| crystal | case | method | remark | result |
|---|---|---|---|---|
| a-InGaZnO4 (cooling rate 270 K/ps) | Zn atom (neighbours O at 2.00, 2.01 and 2.02 Å; H at 1.68 Å; nearest metal Zn at 3.05 Å; 1.68 Å from the defect) at two interstitial H from a split H2 (charge 0; as one H on metal and a hydroxyl; the metals nearest to either H are Zn at 1.7 Å, In at 2.1 Å, Zn at 2.5 Å, Zn at 2.5 Å and In at 2.7 Å) | HSE06 ΔSCF on r2SCAN geometries | not checked against measurements; a learned potential made the glass | core-electron binding energy shift ΔCEBE of Zn 2p from the Zn mean in the defect-free film 0.07 eV |
| amorphous Ga-Zn oxide (Ga:Zn = 1:2) | Zn atom (neighbours O at 1.88, 1.95, 2.01 and 2.01 Å; nearest metal Zn at 2.89 Å; 2.44 Å from the defect) at interstitial H (charge +1; as a hydroxyl; nearest metals Zn at 2.4 Å, Zn at 2.4 Å, Zn at 2.4 Å, Ga at 2.6 Å and Zn at 2.8 Å) | LAK ΔSCF on r2SCAN geometries | not checked against measurements; a learned potential made the glass; includes a lasting rearrangement of the glass; without the cell's charged background, about 0.2 eV higher per unit of positive charge | core-electron binding energy shift ΔCEBE of Zn 2p from the Zn mean in the defect-free film -0.41 eV |
| amorphous SiO2 on amorphous InGaZnO4 | Zn atom (bonded to 4 O at 1.92 to 2.21 Å; 2.6 Å from the defect's centre; 6.2 Å into the amorphous InGaZnO4 from the interface) at an O vacancy with added F (charge +1; 6.4 Å into the amorphous InGaZnO4 from the interface) in a stack | r2SCAN ΔSCF on HSE06 geometries | atoms' shifts narrowly missed their lab check; one small model of the interface | Zn 2p CLS vs. mean BE inside defect-free a-InGaZnO4 0.17 eV |
| indium zinc oxide (amorphous, 1 In per 5 Zn) | Zn atom (neighbours O at 1.87, 1.96, 2.04, 2.07 and 2.45 Å; nearest metal Zn at 2.74 Å; 3.59 Å from the defect) at interstitial H (charge +1; as a hydroxyl; nearest metals Zn at 2.2 Å, Zn at 2.3 Å, Zn at 2.4 Å, Zn at 2.5 Å and Zn at 2.6 Å) | r2SCAN ΔSCF | not checked against measurements; a learned potential made the glass; without the cell's charged background, about 0.2 eV higher per unit of positive charge | core-electron binding energy shift ΔCEBE of Zn 2p from the Zn mean in the defect-free film 0.04 eV |
| gallium zinc oxide (amorphous, 1 Ga per 5 Zn) | Zn atom (neighbours O at 1.89, 1.94 and 2.07 Å; H at 1.66 Å; nearest metal Zn at 2.73 Å; 1.66 Å from the defect) at an O vacancy holding one H (charge +1; as H on metal; the missing O was bonded to 4 Zn; nearest metals Zn at 1.9 Å, Zn at 2.0 Å, Zn at 2.0 Å, Zn at 2.4 Å and Zn at 3.1 Å) | LAK ΔSCF on r2SCAN geometries | not checked against measurements; a learned potential made the glass; without the cell's charged background, about 0.2 eV higher per unit of positive charge | core-electron binding energy shift ΔCEBE of Zn 2p from the Zn mean in the defect-free film 0.35 eV |
| indium zinc oxide (amorphous, 1 In per 2 Zn) | Zn atom (neighbours O at 1.95, 1.97 and 2.04 Å; H at 1.71 Å; nearest metal Zn at 2.89 Å; 1.71 Å from the defect) at an O vacancy holding one H (charge -1; as H on metal; the missing O was bonded to 2 In and 2 Zn; nearest metals Zn at 1.9 Å, In at 2.1 Å, In at 2.3 Å, Zn at 2.7 Å and Zn at 3.2 Å) | r2SCAN ΔSCF | not checked against measurements; a learned potential made the glass; it may ionize in a larger cell; metals trap two of the electrons, and in HSE06 such forms are almost never as stable as charge +1; without the cell's charged background, about 0.2 eV higher per unit of positive charge | core-electron binding energy shift ΔCEBE of Zn 2p from the Zn mean in the defect-free film 0.45 eV |
| a-In–Ga–Zn–O with cation ratio In:Ga:Zn = 2:1:3 | nearest metal to an H on metal at an O vacancy holding one H (charge +1) | HSE06 ΔSCF on r2SCAN geometries | not checked against measurements; a learned potential made the glass; without the cell's charged background, about 0.2 eV higher per unit of positive charge; some sites include a lasting rearrangement of the glass | minimum Zn 2p core-level shift (CLS) across 10 Zn sites, referenced to the mean Zn binding energy in the defect-free film -0.21 eV; Zn 2p binding energy minus its mean over Zn atoms in the defect-free film, highest of 10 sites where the atom in question is Zn 0.61 eV |
| amorphous In-Ga-Zn oxide (In:Ga:Zn = 1:4:1) | Zn atom (with a share of the trapped electrons; neighbours O at 1.98 and 2.07 Å; nearest metal Ga at 2.47 Å; 1.25 Å from the defect) at an O vacancy (charge 0; the missing O was bonded to 2 Ga and 1 Zn; nearest metals Zn at 1.3 Å, Ga at 1.5 Å, Ga at 2.9 Å, Ga at 3.2 Å and Ga at 3.3 Å) | HSE06 ΔSCF on r2SCAN geometries | not checked against measurements; a learned potential made the glass | core-electron binding energy shift ΔCEBE of Zn 2p from the Zn mean in the defect-free film 0.47 eV |
| a-In–Ga–Zn–O with cation ratio In:Ga:Zn = 1:1:2 | Zn atom (neighbours O at 1.94, 1.96, 2.06 and 2.14 Å; nearest metal Zn at 2.86 Å), quenched sample no. 7, free of defects | r2SCAN ΔSCF | not checked against measurements; a learned potential made the glass | core-electron binding energy shift ΔCEBE of Zn 2p from the Zn mean in the defect-free film 0.21 eV |